Computed values

At the DD-PBE0 on HSE06 geometries level, Ge on Ga's site next to N on O's site in beta-Ga2O3 in C2/m (charge +1, spin 1/2, on the Ga site with 4 O at a mean 1.84 Å and the O site with 3 Ga at a mean 1.87 Å, about C1 symmetry, nucleus: Ga with 4 O at 1.83 to 1.86 Å, 3.42 Å from the atom with the most spin) (remark: the isotropic part lacks core polarization) shows an isotropic ⁶⁹Ga hyperfine coupling a of -7.17 MHz and an axial ⁶⁹Ga hyperfine coupling b (A∥ = a + 2b) of 0.39 MHz.
At the DD-PBE0 on HSE06 geometries level, the calcium–beryllium complex (Ca_{Ga}–Be_{Ga}) in wurtzite gallium nitride (charge -1, spin 1/2, about C1 symmetry, nucleus: Ga with 4 N at 1.92 to 1.96 Å, 1.96 Å from the atom with the most spin) (remark: the isotropic part lacks core polarization) shows an isotropic ⁶⁹Ga hyperfine coupling a of -91.1 MHz and an axial ⁶⁹Ga hyperfine coupling b (A∥ = a + 2b) of -1.27 MHz.
At the DD-PBE0 on HSE06 geometries level, the magnesium–magnesium complex (Mg_{Ga}–Mg_{Ga}) in zinc-blende gallium phosphide (charge -1, spin 1/2, about C2v symmetry, nucleus: Ga with 4 P at 2.35 to 2.37 Å, 5.97 Å from the atom with the most spin, mean of 2 alike) (remark: probably depends on the cell's size; rough, as it's sensitive to the k-mesh; the isotropic part lacks core polarization) shows an isotropic ⁶⁹Ga hyperfine coupling a of -11.3 MHz and an axial ⁶⁹Ga hyperfine coupling b (A∥ = a + 2b) of 4.14 MHz.
According to PBEsol on HSE06 geometries, the vacancy–zinc complex (Vac_{As}–Zn_{Ga}) in cubic gallium arsenide (charge +1, spin 1/2, about Cs symmetry, nucleus: Ga with 3 As at 2.40 to 2.41 Å, 4.24 Å from the atom with the most spin, mean of 2 alike) (remark: this charge is never the stable one; the isotropic part lacks core polarization) has an isotropic ⁶⁹Ga hyperfine coupling a of 20.8 MHz and an axial ⁶⁹Ga hyperfine coupling b (A∥ = a + 2b) of 17.3 MHz.